Calculated properties

PBE run on B1 scandium monoarsenide finished: ρ = 4.833 g/cm3, mean distance to the closest neighbouring atom = 2.741 Å, unit-cell edge length a = 5.482 Å, average distance from the As site to its 6 nearest neighbors = 2.741 Å; vs experimental value: a = 5.487 Å (NaCl type)
LDA run on lutetium orthotantalate (#7) finished: ρ = 10.00 g/cm3, mean distance to the closest neighbouring atom = 1.942 Å, unit-cell edge length a = 5.103 Å, cell length b = 5.033 Å, lattice constant c = 5.453 Å, β (conventional cell) = 95.43 degrees; vs experimental value: LuTaO4 (phase not stated): density = 9.75 g/cm³
PBE run on AgCoMn₂Sb₂ (#160) finished: ρ = 7.539 g/cm3, mean distance to the closest neighbouring atom = 2.537 Å, unit-cell edge length a = 4.288 Å, lattice constant c = 21.58 Å, average distance from the Ag site to its 8 nearest neighbors = 2.753 Å
PBE run on BaCaZr2O6 (Fm-3m) (remark: doubtful) finished: ρ = 5.156 g/cm3
PBE run on HfZrGe₂S₈ (#71) finished: ρ = 4.304 g/cm3, mean distance to the closest neighbouring atom = 2.444 Å, unit-cell edge length a = 7.226 Å, cell length b = 8.362 Å, lattice constant c = 8.575 Å, average distance from the Hf site to its 6 nearest neighbors = 2.528 Å
PBEsol run on alpha-quartz GeO2 (P3121) finished: ρ = 4.252 g/cm3, mean distance to the closest neighbouring atom = 1.752 Å, unit-cell edge length a = 4.987 Å, lattice constant c = 5.691 Å, average distance from the Ge site to its 4 nearest neighbors = 1.755 Å; vs experimental value: density = 4.2797 g/cm³ (quartz form, X-ray), a = 4.98 Å (quartz)
PBE run on spinel cadmium gallium oxide (#227), ε_[110] = -1%, uniaxial finished: ρ = 6.313 g/cm3, mean distance to the closest neighbouring atom = 2.051 Å, d_min(Ga–first shell) = 2.031 Å, d_max from Ga to its first coordination shell = 2.047 Å, mean transverse normal strain = 0.327 %; vs experimental value: unstrained CdGa2O4 (spinel, Fd-3m): density = 6.62 g/cm³ (X-ray density)
PBEsol run on CaPb2Sn3O9 (P4mm) finished: ρ = 7.773 g/cm3, mean distance to the closest neighbouring atom = 2.126 Å, unit-cell edge length a = 4.057 Å, lattice constant c = 12.39 Å, average distance from the Sn site to its 5 nearest neighbors = 2.036 Å